C (Fd-3m), Pd on C's site, charge -1, spin 3/2, about Td symmetry, nucleus: C with 4 C at 1.54 Å, 4.62 Å from the atom with the most spin, mean of 4 alike by HSE06 -> isotropic ¹³C hyperfine coupling a 1.59 MHz, axial ¹³C hyperfine coupling b (A∥ = a + 2b) 0.12 MHz, net spin on the atom (in its Voronoi cell) 0.002 electrons, net s spin on the atom (in its PAW sphere) 0.001 electrons, net p spin on the atom (in its PAW sphere) 0.001 electrons
interstitial H in amorphous In-Hf oxide (In:Hf = 5:1), 155-atom sample no. 5, Fermi level at the conduction band minimum, against ½H2 by HSE06 (relaxed in HSE06) (remark: a learned potential made the glass; not checked against measurements) -> formation energy at the most stable site (charge +1) -0.97 eV, formation energy at the most stable site (charge -1, counting only the hydride at -1) 0.67 eV, formation energy at the most stable site (charge -1, as a hydroxyl beside two trapped electrons) 0.21 eV
thermal ALD of Mo on Mo(111) from Mo(PhEt)2, then N2H4, doses: 10 Pa for 2 s then 100 Pa for 10 s, with 5 s purges, PhEt: ethylbenzene by a mean-field microkinetic model on rev-vdW-DF2 (worse than guessing on published processes) (remark: this model missed its lab check; the precursor already loosens a ligand as it lands; the model has no sink for the precursor's carbon, so any that stays limits growth; saturation is unsure, as dense layers rebuild the surface; no growth of Mo, with solid MoC favoured; that may be false, as this functional puts deposition too far uphill; a gap in growth may be false, as a full layer can jam in the model) -> net Mo growth per cycle (300 °C) 0.00 atoms/nm²
Zr-substituted tetragonal WSi$_2$(112) (Si-terminated, one Si → Zr, site depth 2.5 Å) by r2SCAN+rVV10 on rescaled rev-vdW-DF2 geometries (remark: the same calculation in rev-vdW-DF2 missed its lab check on pure metals; metastable, as a structure with a displaced host atom lies lower) -> substitution energy (Zr taken from solid Zr, Si returned to solid Si) 1.27 eV, segregation energy (from the like site 4.4 Å deep, negative if this site is favored) -0.23 eV
Si$_{52}$N$_{56}$H$_{16}$ model of Si-rich a-SiN:H with 13% hydrogen content, reaction Si-H + NH3 → Si-NH2 + H2 of one molecule with one Si-H bond, site-averaged over 3 representative bonds by rev-vdW-DF2 on r2SCAN+rVV10 geometries (remark: barely checked against measurements; the glass is a bond-switching model; probably about 0.2 eV too low, to judge by coupled cluster on molecules; at some sites a higher saddle may lie on the way) -> transition-state energy (relative to the free gas and the empty glass) 1.44 eV
Al(CH$_3$)$_3$* → Al(CH$_3$)$_2$* + CH$_3$* over Al-terminated θ-phase CuAl$_2$(001), hfac precoverage 2.2 nm⁻², 1.83 nm² cell, hfac: hexafluoroacetylacetonate by RPBE//rev-vdW-DF2 (remark: the layer rearranges into a lower form than its reference; the surface itself rearranges; the layer has a lower arrangement that the search missed; counts from the reactant's rearranged layer; the search may have missed a lower arrangement of the layer) -> reverse activation barrier from the separately adsorbed products 1.08 eV
amorphous oxide with a metal composition of In:Ga:Zn = 5:1:6, O atom (bonded to 1 In and 3 Zn; 3.60 Å from the defect) at an O vacancy holding two H (charge 0; as one H on metal and a hydroxyl; the missing O was bonded to 2 In and 1 Ga; nearest metals Ga at 1.9 Å, In at 2.3 Å, In at 2.5 Å, Zn at 3.2 Å and Zn at 3.8 Å) by r²SCAN (remark: such values missed their lab check; a learned potential made the glass; it may ionize in a larger cell) -> quadrupole coupling C_Q of ¹⁷O 3.56 MHz, field-gradient asymmetry η 0.61
anatase TiO$_2$ with 4 Ti replaced by Sb and 1 Ti vacancy per 12 f.u., stress-free P1 structure, lowest-energy arrangement identified, parent anatase axes, a ≤ b by GGA-PBEsol (remark: not checked against measurements) -> lattice constant a 3.850 Å, lattice constant b 3.867 Å, lattice constant c 9.665 Å, volume per formula unit 35.97 Å³, largest deviation of a cell angle from 90° 0.4 degrees
zb-ZnS:Mg with Mg on 25% of cation sites, cell and ions relaxed to zero stress, single Zn$_{36}$Mg$_{12}$S$_{48}$ SQS cell by r2SCAN+rVV10 -> mean Bader charge of Zn 0.97 e, mean Bader charge of Mg 1.67 e, mean Bader charge of S -1.14 e
the reaction (CH3)3CNH2* → CH3C(CH2)(CH3)NH2* + H* on Ru(0001) precovered with 4.9 C2H5 per nm², 1.02 nm² cell by RPBE//rev-vdW-DF2 (remark: the layer rearranges into a higher form than its reference, and a lower one may exist; the layer has a lower arrangement that the search missed; the search may have missed a lower arrangement of the layer; the reactant is unbound in this method, so this means little) -> activation barrier from the adsorbed reactant 1.07 eV
aqueous acid attack by H$_3$O⁺ on cluster-modeled SiO$_2$ (Si(OSiH$_3$)F$_2$-OSiH$_3$) with hydrolytic Si-O bond rupture, 2 additional explicit water molecules, 1 M etchant, associative mechanism by ωB97M-V/C-PCM//B3LYP-D4 (remark: this method missed its lab check; probably too high, as the hydronium must stay beside the bond) -> Gibbs energy of the reactant complex relative to the separated reactants (25 °C) 41.4 kJ/mol, Gibbs energy of the first transition state relative to the separated reactants (Si-O forms, 25 °C) 90.3 kJ/mol, Gibbs energy of the first intermediate relative to the separated reactants (adduct, 25 °C) 88.9 kJ/mol, Gibbs energy of the second transition state relative to the separated reactants (H transfer, 25 °C) 82.3 kJ/mol, Gibbs energy of the second intermediate relative to the separated reactants (adduct, 25 °C) 77.1 kJ/mol, Gibbs energy of the third intermediate relative to the separated reactants (adduct, 25 °C) 81.8 kJ/mol
amorphous oxide with a metal composition of In:Ga:Zn = 2:1:3, In atom (neighbours O at 2.10, 2.13, 2.15, 2.17 and 2.21 Å; nearest metal In at 3.20 Å; 4.49 Å from the defect) at an O vacancy with one H 2.9 Å away (charge 0; as H on metal; the missing O was bonded to 3 In; the metals nearest to the vacant site are In at 2.1 Å, In at 2.5 Å, In at 2.6 Å, Ga at 2.7 Å and Ga at 3.1 Å) by HSE06 on r2SCAN geometries (remark: a learned potential made the glass; the structure isn't a minimum in HSE06; it may ionize in a larger cell; this form is never the stable one in HSE06) -> net s spin on the atom (in its PAW sphere) 0.005 electrons, net p spin on the atom (in its PAW sphere) 0.000 electrons, net d spin on the atom (in its PAW sphere) 0.001 electrons
HfZrO4 (Pc), Ta on Hf's site next to a vacancy of O, polar orthorhombic phase, Hf and Zr in alternate (001) planes, charge -2, spin 1/2, on the O site with 1 Hf and 2 Zr at a mean 2.11 Å, about C1 symmetry by DD-PBE0 on HSE06 geometries -> net spin on all the Hf atoms 0.00 electrons, net spin on all the O atoms 0.21 electrons, net spin on all the Ta atoms 0.60 electrons, net spin on all the Zr atoms 0.19 electrons
first transition state in the aqueous cleavage of the Si-O bond of Si(OSiH3)(CH3)2-OSiH3 (a cluster model of a low-k organosilicate) by water (helped by NH3), 3 further explicit waters, etchant at 1 mol/L, associative path; at this point: Si-O forms and H transfer by B3LYP-D4/C-PCM -> Si-O distance (bond to the leaving group) 1.683 Å, magnitude of the imaginary frequency 820 cm-1, Si-O distance (forming bond) 2.047 Å, angle between the forming bond and the bond to the leaving group 80 degrees
Ga1 N1, P$_{N}$-Fe$_{Ga}$ complex, charge 0, spin 5/2, about C3v symmetry, nucleus: Ga with 4 N at 1.94 to 1.96 Å, 4.8 Å from the atom with the most spin by r2SCAN on HSE06 geometries (remark: the isotropic part lacks core polarization; in a test radical the isotropic part was over 25% off the all-electron value) -> isotropic ⁶⁹Ga hyperfine coupling a 4.45 MHz, axial ⁶⁹Ga hyperfine coupling b (A∥ = a + 2b) 0.49 MHz
praseodymium-doped tetragonal ZrO$_2$ (space group P42/nmc) with Pr on 12.5% of its cation sites and compensating vacancies on 3.12% of its O sites, cell and ions relaxed to zero stress, single Zr$_{28}$Pr$_4$O$_{62}$ SQS cell by LDA (remark: not checked against measurements) -> mean optical permittivity 5.45
clean Ta(110), ordered monolayer of the phosphonic acid C12H24F3O3P (R-PO(OH)2 → RPO3H* + ½ H2, R = 12,12,12-trifluorododecyl), coverage 4.35 molecules nm⁻², 1 per surface cell by optB88-vdW on rev-vdW-DF2 geometries (remark: not checked against measurements) -> reaction energy per molecule (from the uncoated surface and the gas, negative if favourable) -4.59 eV
Co (Fm$\bar{3}$m, No. 225), Cu_Co-O_i pair, supercell of 108 sites, pair distance 2.00 Å, 4 shared host neighbours, O with 5 neighbouring Co by r²SCAN (remark: not checked against measurements; r2SCAN overstates cobalt's moment) -> binding energy (positive if they attract) -0.016 eV
low-density amorphous InGaZnO$_4$ (5.53 g/cm³), O atom (neighbours Ga at 1.87 Å (which has 4 O), Zn at 1.89 Å (4 O), In at 2.06 Å (5 O); 3.23 Å from the defect) at an O vacancy (charge 0; the missing O was bonded to 1 Ga and 3 Zn; nearest metals Zn at 1.7 Å, Ga at 1.8 Å, Zn at 2.2 Å, Zn at 3.3 Å and Zn at 3.5 Å) by r2SCAN with a full core hole (remark: such values missed their lab check; a learned potential made the glass) -> shift of the onset of the O K-edge absorption (relative to the same atom without the defect) -0.82 eV, shift of the centroid of the O K-edge absorption (relative to the same atom without the defect) 0.26 eV
initially bare W(110), after adsorbing 1.2 S per nm², removal of one surface atom as W(g), 0.85 nm² cell by RPBE//r2SCAN+rVV10 (remark: not checked against measurements; an upper bound) -> removal energy (at the easiest site found, with any ligands taken from the surface) 9.03 eV
cubic Y$_2$O$_3$ (Ia$\bar{3}$, No. 206), Al$_{Y}$, charge state -1, total spin 1/2, Y site with CN = 6 (avg. Y–O 2.28 Å), point group ≈ C1 by PBEsol on HSE06 geometries -> net spin on all the Al atoms 0.01 electrons, net spin on all the O atoms 0.40 electrons, net spin on all the Y atoms 0.60 electrons
Nb-for-N substitution in a suspended h-BN monolayer by rev-vdW-DF2 (remark: the same atoms are lower as another defect; such values missed their lab check) -> transition level above valence band (+1/0) 0.97 eV, transition level relative to the vacuum level (+1/0) -5.00 eV, transition level above valence band (0/-1) 3.33 eV, transition level relative to the vacuum level (0/-1) -2.65 eV
polar orthorhombic HfO$_2$ (Pca2₁) with N on 3.12% of anion sites, charge-compensated by vacancies on 1.56% of O sites, epitaxial (001) film, in-plane biaxial strain of -2%, Hf$_{32}$O$_{61}$N$_2$ supercell by HSE06 on r2SCAN+rVV10 geometries (remark: not checked against measurements) -> calculated band gap (counting any defect levels) 4.9 eV
interstitial In near the interface of amorphous HfO2 on amorphous InGaZn4O7, 6.0 Å into the amorphous HfO2 from interface 1, bonded to 6 O at charge +3, bonded to 1 Hf + 3 O at charge +1, Fermi level at the VBM of amorphous InGaZn4O7, against tetragonal In by HSE06 (remark: one site in one model; a hybrid's energy for a metal is a doubtful reference; not checked against measurements) -> formation energy (charge +3) -7.68 eV, formation energy (charge +1) -0.34 eV